Simulation summary

[an estimate of Eu²⁺'s light (r2SCAN+U ΔSCF and a learned potential's force constants, scaled to measurement)] F6 Ge1 K1 Rb1 [F4̄3m]: Eu²⁺ 5d-4f PL energy (est.) = 3.75 eV
[GGA-PBE] rhenium boride Re₂B [I4/mcm]: ΔH_f = -0.17 eV per atom
[PBEsol] Si: silicon with 2 O added, structure 8aab91: ΔE vs. initial structure = -0.69 eV
[PBEsol] MoS2: monolayer MoS2 with 1 H added and 3 Mo removed, structure f3eee1: ΔE vs. initial structure = -2.66 eV